With SG4, we obtain for Ru4AuGa5 (P4/mmm) a N(E) within ~0.2 eV of E_F of 0.579 states/eV per atom.

Calculations on Hf2Al (Cmcm) with DFT (r2SCAN) yield a N(E) within ~0.2 eV of E_F of 0.729 states/eV per atom.

With DFT (PBEsol), we obtain for MnPt2Ni5 (Cmmm) (on the lattice of MnFe2Ni5) a N(E) within ~0.2 eV of E_F of 1.505 states/eV per atom, a near-E_F spin polarization of -15.03 % and a maximum site-projected spin moment of 2.858 μ_B.

With DFT (r2SCAN), we obtain for HfTa2Ge2 (P4/mbm) ([110] axis strained uniaxially by -2%) a N(E) within ~0.2 eV of E_F of 0.222 states/eV per atom, a total energy per atom referenced to zero strain of 5.540 meV per atom and a uniaxial tensile stress (negative in compression) of -5.412 GPa.

With r2SCAN+rVV10, we obtain for Ge2MnTe4 (R-3m) (+1.5% (0001) biaxial strain) a N(E) within ~0.2 eV of E_F of 0.417 states/eV per atom, a near-E_F spin polarization of 57.95 %, a maximum site-projected spin moment of 3.922 μ_B and an average in-plane stress (tensile positive) of 1.360 GPa.

Calculations on Mo5Al2C2N (R-3m) (under 10 GPa) with TASK yield a N(E) within ~0.2 eV of E_F of 0.805 states/eV per atom.

Calculations on L12 PdCu3 (Pm-3m) (-2% uniaxial strain along [001]) with mBEEF yield a N(E) within ~0.2 eV of E_F of 0.366 states/eV per atom and an average band velocity magnitude at E_F of 7.191 10⁵ m/s.

Calculations on Ni2Te3 (R-3) with DFT (PBEsol) yield a N(E) within ~0.2 eV of E_F of 0.552 states/eV per atom, a Voigt–Reuss–Hill shear modulus of 34.62 GPa, a Young's modulus (Voigt–Reuss–Hill average) of 90.99 GPa, an elastic stiffness coefficient c11 of 145.2 GPa, an elastic stiffness coefficient c12 of 65.04 GPa and an elastic stiffness coefficient c13 of 55.51 GPa.

With DFT (PBEsol), we obtain for TaW3Cu2 (Cmmm) a N(E) within ~0.2 eV of E_F of 0.660 states/eV per atom, a Voigt–Reuss–Hill shear modulus of 82.39 GPa, a Young's modulus (Voigt–Reuss–Hill average) of 221.7 GPa, a polycrystalline Poisson's ratio ν (Hill average) of 0.346, a v_L (polycrystal) of 4.647 km/s and a v_t (polycrystal) of 2.257 km/s.

With rSCAN, we obtain for CrB-type niobium monoboride (+2.25% (001) biaxial strain) a N(E) within ~0.2 eV of E_F of 0.253 states/eV per atom, an average band velocity magnitude at E_F of 5.788 10⁵ m/s, a total energy per atom referenced to zero strain of 19.34 meV per atom and an average in-plane stress (tensile positive) of 11.72 GPa.

Calculations on TiCo7 (Fm-3m) (-2.25% biaxial strain in the (001) plane) with DFT (LDA) yield a N(E) within ~0.2 eV of E_F of 1.334 states/eV per atom, a near-E_F spin polarization of -26.34 %, a maximum site-projected spin moment of 1.260 μ_B, a total energy per atom referenced to zero strain of 10.43 meV per atom and an average in-plane stress (tensile positive) of -7.068 GPa.

Calculations on Pt3NiZn (Cmcm) (spin polarisation off) with DFT (PBEsol) yield a N(E) within ~0.2 eV of E_F of 1.145 states/eV per atom and a ΔE relative to the ferromagnetic (FM) start of 21.73 meV per Ni atom.

With MS-PBEl, we obtain for FePd2Ga (P4/mmm) a N(E) within ~0.2 eV of E_F of 0.530 states/eV per atom, an average band velocity magnitude at E_F of 2.988 10⁵ m/s, a near-E_F spin polarization of -72.69 % and a maximum site-projected spin moment of 2.997 μ_B.

Calculations on WMoRuCu (Pmm2) with WC yield a N(E) within ~0.2 eV of E_F of 0.754 states/eV per atom and an average band velocity magnitude at E_F of 3.925 10⁵ m/s.

With HSE12+SOC, we obtain for LaPdSn2 (Cmcm) (remark: doubtful: the k-mesh, or the interpolation on it, may be too coarse) a N(E) within ~0.2 eV of E_F of 0.330 states/eV per atom.

Calculations on SnTe2 (P63mc) (-2% biaxial strain in the (0001) plane) with hybrid DFT (HSE06) yield a N(E) within ~0.2 eV of E_F of 0.239 states/eV per atom.

With hybrid DFT (HSE06), we obtain for Ni2Se (Cmcm) ([001] axis strained uniaxially by +2%) a N(E) within ~0.2 eV of E_F of 0.502 states/eV per atom.

Calculations on La4InSnGe4 (P4/m) with DFT (PBEsol) (remark: doubtful) yield a N(E) within ~0.2 eV of E_F of 0.458 states/eV per atom.

Calculations on UCo2Ni2Pb (Imm2) with AM05 (remark: doubtful: the average over energy may be far from the value at the Fermi level itself, and can even change the other way) yield a N(E) within ~0.2 eV of E_F of 1.293 states/eV per atom.

With DFT (LDA), we obtain for tetragonal dimolybdenum boride (+3% (100) biaxial strain) a N(E) within ~0.2 eV of E_F of 0.697 states/eV per atom.

Calculations on MgLaAgSi2 (I-4m2) with DFT (LDA) yield a N(E) within ~0.2 eV of E_F of 0.452 states/eV per atom.

With r2SCAN+D3(BJ), we obtain for AgBr4 (C2/m) (remark: doubtful) a N(E) within ~0.2 eV of E_F of 0.482 states/eV per atom.

Calculations on Zr3Ir2Si4 (C2/m) with DFT (PBEsol) yield a N(E) within ~0.2 eV of E_F of 0.431 states/eV per atom.

Calculations on NiCo6Pt (P-6m2) with DFT (LDA) yield a N(E) within ~0.2 eV of E_F of 0.729 states/eV per atom, a near-E_F spin polarization of -50.38 %, a Voigt–Reuss–Hill shear modulus of 127.8 GPa, a Young's modulus (Voigt–Reuss–Hill average) of 331.1 GPa, an elastic stiffness coefficient c11 of 446.3 GPa and an elastic stiffness coefficient c12 of 195.7 GPa.